DFT results

PBEsol predicts that BaAuIn2Si(100) surface (I4mm) (9.2 Å film) has a workfunction of 3.69 eV.
PET-OMat-S (machine-learned potential) gives ScAg2Zn (Cmcm) a softest optical mode frequency at q = 0 (negative if unstable) of 27.90 cm-1.
HISS+SOC predicts that Cs2HgClBr3(100) surface (Immm) (8.2 Å film) has a calculated bandgap of 2.58 eV.
HSE06 predicts that Mn3Fe2Co2(11-20) surface (R3m) (3.6 Å film) has a DOS near E_F (about ±0.2 eV) of 0.221 states/eV per atom, a spin polarisation of the electronic states near the Fermi level of 2.01 % and a maximum spin magnetic moment on a single atom of 4.085 Bohr magnetons.
HSE06 gives Na2LiAu3C6 (R32) a calculated bandgap of 2.51 eV.
HSE06 predicts that L12-ordered Au3Cu(311) surface (4.8 Å film) (remark: doubtful: it includes the strain energy of another functional's geometry) has a surface energy of 1.05 J m⁻².
PBEsol gives Hf4SbAsP2 (P-6m2) an elastic constant C33 of 234.2 GPa, an elastic constant C44 of 132.9 GPa, a VRH Poisson's ratio of 0.257, a longitudinal sound speed in the polycrystalline material of 4.831 km s⁻¹, a polycrystalline shear wave velocity of 2.761 km s⁻¹ and a Debye temperature Θ_D from the average sound velocity of 341.6 K.
HLE17 predicts that V3Mo5N8 (P-6m2) has a DOS near E_F (about ±0.4 eV) of 0.490 states/eV per atom.
r2SCAN predicts that the (110) surface of RuNi3Al4 (P4/mmm) (4.2 Å film) has a mean distance to the closest neighbouring atom of 2.448 angstrom, a slab thickness between the outermost nuclei of 2.249 angstrom and a separation of the closest pair of atoms of 2.426 angstrom.
MACE-MPA-0 (machine-learned potential) predicts that Fe5Co2Pt2Ni (P4mm) has a VRH shear modulus G of 74.80 GPa, a VRH Young's modulus of 198.9 GPa, an elastic constant C11 of 295.9 GPa, an elastic constant C12 of 103.9 GPa, an elastic constant C13 of 179.4 GPa and an elastic constant C33 of 232.8 GPa.
vdW-DF2 predicts that CaLaCo4As4 (P4/mmm) (remark: doubtful: it includes the strain energy of another functional's geometry) has a ΔE_f of -0.42 eV/atom.
PBEsol predicts that Ta5VMo4 (P4/mmm) (remark: without LO-TO splitting) has a top zone-centre optical mode of 252 cm-1.